DFT results

At the PBEsol level, nitrogen replacing sulfur next to a sulfur monovacancy in tungstenite (WS$_2$) (P6$_3$/mmc, hexagonal) (2H stacking, experimental cell dimensions, defect charge +1, trigonal C3v configuration) shows a mean distance from N to 3 W neighbours (for the defect's N) of 1.943 Å.